According to r2SCAN+rVV10, a neutral Zn monovacancy (V$_\text{Zn}$) in ZnY$_{2}$Se$_{4}$ (Fd$\bar{3}$m, No. 227) (Zn-rich) has a unrelaxed formation energy of 3.66 eV and a change of net moment of 0.0 μB.

At the r²SCAN level, a neutral O vacancy in Zr8ON2 (C2/m) (O-rich) shows a unrelaxed formation energy of 6.56 eV and a change of net moment of 0.0 μB.

At the r²SCAN level, a neutral O monovacancy (V$_\text{O}$) in orthorhombic perovskite ZrSrO$_{3}$ (Pnma, No. 62) (site 4c at 0.48 0.25 0.57, O-rich) shows a unrelaxed formation energy of 7.15 eV and a change of net moment of 0.0 μB.

At the r²SCAN level, a neutral Sc monovacancy (V$_\text{Sc}$) in InNi$_{2}$Sc$_{2}$ (P4/mbm, No. 127) (Sc-rich) (remark: ends as Ni on Sc's site beside a vacancy of Ni) shows a unrelaxed formation energy of 3.65 eV and a change of net moment of 0.0 μB.

At the r2SCAN+rVV10 level, a neutral Sb monovacancy (V$_\text{Sb}$) in BiSbTe$_{3}$ (R3m, No. 160) (Sb-rich) shows a unrelaxed formation energy of 1.72 eV.

At the r²SCAN level, a neutral C vacancy in Zr2V2C3 (C2/m) (site 2a at 0 0 0, C-rich) shows a unrelaxed formation energy of 2.53 eV and a change of net moment of 0.0 μB.

According to r²SCAN, a neutral S monovacancy (V$_\text{S}$) in sodalite-type Mg$_{4}$P$_{6}$N$_{12}$S (S-rich) has a unrelaxed formation energy of 5.30 eV and a change of net moment of 0.0 μB.

According to r2SCAN+rVV10, a neutral Ge monovacancy (V$_\text{Ge}$) in ordered GeSe$_{0.875}$S$_{0.125}$ (P$\bar{1}$, No. 2) (site 2i at 0.09 0.22 0.12, Ge-rich) has a unrelaxed formation energy of 1.66 eV and a change of net moment of 0.0 μB.